Calculated properties

Compound	Symmetry	Theory	Mean Bader charge (Sr) [e]	Mean Bader charge (Pu) [e]	Mean Bader charge (Cl) [e]
Sr2PuCl8	C2/m	r²SCAN+U	1.67	2.32	-0.71